Relaxed structures from a DFT study of a free-standing 1.12 nm thick (111) film of OsAl (Pm-3m); 13 atomic layers, both faces Al-terminated

They can include metastable forms, forms that only their symmetry keeps from distorting, and reference structures, such as a clean host or a free molecule. Many lattices were held, and may come from another functional.

A film (7 Al and 6 Os atoms), relaxed in PBEsol:
13
Lattice="4.2392 0 0 2.1196 3.6713 0 0 0 25.4" pbc="T T F"
Al 0 0 7.578
Os 2.12 1.224 8.428
Al 4.239 2.448 9.211
Os 0 0 10.146
Al 2.12 1.224 10.985
Os 4.239 2.448 11.82
Al 0 0 12.7
Os 2.12 1.224 13.58
Al 4.239 2.448 14.415
Os 0 0 15.254
Al 2.12 1.224 16.189
Os 4.239 2.448 16.972
Al 0 0 17.822

A film (7 Al and 6 Os atoms), relaxed in r2SCAN:
13
Lattice="4.2392 0 0 2.1196 3.6713 0 0 0 25.4" pbc="T T F"
Al 0 0 7.601
Os 2.12 1.224 8.394
Al 4.239 2.448 9.218
Os 0 0 10.148
Al 2.12 1.224 10.973
Os 4.239 2.448 11.816
Al 0 0 12.7
Os 2.12 1.224 13.584
Al 4.239 2.448 14.427
Os 0 0 15.252
Al 2.12 1.224 16.182
Os 4.239 2.448 17.006
Al 0 0 17.799
